Task: estimate the rVV10 result for ZrAuCl6 in P-1.
Answer: near-Fermi-level density of states (DOS, window half-width ≈ 0.2 eV) 0.588 states/eV per atom

Task: estimate the HSE result for trigonal In4P2NSb in P3m1, trigonal.
Answer: near-Fermi-level density of states (DOS, window half-width ≈ 0.2 eV) 0.091 states/eV per atom